Computed values

Calculations on a H interstitial defect in Cu2CdGeSeS3 in Cm with the study of a defect (r2SCAN, against HSE06's band edges) yield a mid-gap defect formation energy in the most favourable chemical-potential limit of 1.59 eV. With r²SCAN, we obtain for rhombohedral ordered CdTe$_{0.8}$S$_{0.2}$ in R3m an electronic contribution to the dielectric constant from r2SCAN of 7.29.